Simulation summary

O_i in amorphous Ga2O3, site that at defect charge 0 hosts a peroxo group, with two O–Ga bonds of 1.88 and 2.15 Å from one O and two of 1.98 and 2.08 Å from the other | DFT-r2SCAN (remark: a learned potential made the glass; not checked against measurements, and a related check on crystals missed; one site in one model) | (0/-2) CTL above the VBM: 0.80 eV
low quartz (silicon(IV) oxide), F–As complex (F_O–As_Si), charge -1, spin 1/2, about C1 symmetry, nucleus: O with 2 Si at 1.61 Å, 3.53 Å from the atom with the most spin | DD-PBE0 on HSE06 geometries (remark: this charge is never the stable one) | ¹⁷O isotropic hyperfine coupling constant: -4.45 MHz | ¹⁷O dipolar hyperfine coupling T (A∥ = a_iso + 2T): -1.13 MHz | electric quadrupole interaction constant eQV_zz/h of O-17: -5.66 MHz | site spin magnetisation (Voronoi-cell integration): 0.015 electrons
otherwise clean pseudomorphic Si0.5Ge0.5(001)-2×1 on Si (−2.0% in-plane strain), reaction CH2* → CH* + H* (decomposition of an adsorbed fragment; the group's H moves to a surface Si atom that is two bonds from its site) bridging the two atoms of one dimer (Si and Si), surface supercell of 2.36 nm² | r2SCAN+rVV10 (remark: one random arrangement of the alloy) | transition-state interatomic distance of the H–Si bond made in the reaction: 1.73 Å | transition-state interatomic distance of the C–H bond broken in the reaction: 1.79 Å | lower bound on ν‡ (imaginary mode, absolute value): 1231 cm-1
amorphous HfO2 bearing 6.7 OH per nm², with adsorbed Si2H6, associative (non-dissociative) adsorption at 0.84 nm⁻² | HSE06-D3//r2SCAN+rVV10 (remark: not checked against measurements; one small patch, and a learned potential made the glass) | E_ads (negative for stable adsorption): -0.79 eV
stepped Rh(211) slab with one Ru-for-Rh substitution in its topmost atomic plane | RPBE on rescaled rev-vdW-DF2 geometries (remark: the same calculation in rev-vdW-DF2 missed its lab check on pure metals) | substitutional energy of Ru at the Rh site (μ_Ru and μ_Rh from the pure solids): 0.54 eV | segregation energy E_seg with respect to the same type of site at a depth of 4.5 Å (negative if this site is favoured): 0.48 eV
the Σ27 (552)[1-10] symmetric tilt grain boundary in bcc W | DFT-r2SCAN (remark: not checked against measurements) | work of separation, W_sep: 4.83 J/m²
amorphous InGaZnO_x (In/Ga/Zn molar ratio 1/4/1), O atom (bonded to 1 In, 1 Ga and 1 Zn; 2.84 Å from the defect) at an O vacancy holding one H (charge +1; as H on metal; the missing O was bonded to 1 In and 2 Ga; nearest metals Zn at 2.0 Å, In at 2.3 Å, Ga at 2.7 Å, Ga at 3.1 Å and Ga at 3.4 Å) | LAK on r2SCAN geometries (remark: such values missed their lab check; a learned potential made the glass; includes a lasting rearrangement of the glass; the sign means little, as η is near 1) | ¹⁷O NMR quadrupolar coupling parameter C_Q: -4.42 MHz
S–Lu pair (neutral atoms, isolated), lowest electronic state found, relative to the separated-atom limit | scalar-relativistic MP2 (remark: not checked against measurements; less sure, as one determinant describes the pair poorly) | interaction potential at an internuclear distance of 1.1 Å: 75.43 eV | interaction potential at an internuclear distance of 1.2 Å: 48.47 eV